Computed values

According to HLE16, BaSrAgBi (F4̄3m) has a birefringence n∥ − n⊥ relative to the optic axis of 0.000. According to AM05, cubic BaSnO3 (Pm-3m) has a birefringence n∥ − n⊥ relative to the optic axis of 0.000.